Computed values

2H-SiC in P63mc (started as wurtzite) was studied in PET-MAD-S 1.6 (machine-learned potential), where its structural energy difference relative to the Imm2 form equals -666.8 meV per atom.